First-principles data

hexagonal magnesium(10-11)/tetragonal magnesium hydride (110) interface by r2SCAN+rVV10 → minimum atom–atom distance between film and substrate 1.92 Å, interface dipole barrier 0.256 eV
fluorite-type praseodymium dihydride (111)/sulvanite-type copper tantalum telluride (110) interface by r2SCAN+rVV10 → minimum atom–atom distance between film and substrate 1.58 Å, interface dipole barrier -0.835 eV